Calculated properties

PET-OMat-S (machine-learned potential) run on Y2Ge2Bi (No. 127), neutral point defect V(Ge), 30-atom supercell, referenced to the pure elements finished: E_form = 1.0 eV
HSE run on In5GaP5As (No. 25), neutral point defect V(P) (site 3 of 5), 24-atom supercell, referenced to the pure elements (remark: doubtful: it includes the strain energy of another functional's geometry) finished: E_form = 2.8 eV
BEEF-vdW run on WSTe (No. 8), neutral point defect V(S) (site 3 of 4), 24-atom supercell, referenced to the pure elements (remark: doubtful: it includes the strain energy of another functional's geometry) finished: E_form = 3.0 eV
PET-OMAD-S (machine-learned potential) run on WIrRh2 (No. 38), neutral point defect Ir(W) (site 2 of 2), 32-atom supercell, referenced to the pure elements finished: E_form = 1.7 eV
r²SCAN run on Sr3YPt8 (No. 8), neutral point defect V(Sr) (next to 12 Pt and 4 Sr), 36-atom supercell, referenced to the pure elements finished: E_form = 1.7 eV
GGA-PBEsol run on InGa2AlAs4 (I-42m), neutral As vacancy, 32-atom cell, from the pure elements finished: E_form = 2.8 eV
GGA-PBEsol run on Mg3Cd3S5Te (Cm), neutral S vacancy (site 5 of 5), 36-atom cell, from the pure elements finished: E_form = 3.3 eV
LAK run on MgCdSSe (No. 8), neutral point defect Se(S) (next to 2 Cd and 2 Mg), 36-atom supercell, referenced to the pure elements (remark: doubtful: it includes the strain energy of another functional's geometry) finished: E_form = 0.5 eV